Calculated properties

According to r2SCAN+rVV10, the band of the O-H stretch of hydrogen-bonded OH bonded to Si (the lower in wavenumber of 2 such; one mode per cell) at the reacting site before the step In-O-H* + HfCl4 → In-O-HfCl3* + HCl (earlier: InMe3 binds at O-H and loses Me as CH4, then H2O replaces the grafted group's Me with OH, releasing CH4 (twice)) on α-cristobalite SiO2(101) with 4.9 single silanols per nm² (1.6 nm² cell) has an average interatomic distance in the bonds that stretch of 0.984 Å, a Cartesian force constant of the bonded pair projected onto the bond axis of 39.2 eV/Å² and a H···O hydrogen-bond length of 1.77 Å.